Simulation summary

Sn2Si4C5Ge (space group Pmm2), at 15 GPa by HISS → average volume per atom 12 Å3/atom
C10Br8 (space group P2_1/c) by PET-MAD-S 1.6+D3(BJ) (machine-learned potential) → ΔHf 0.1 eV/atom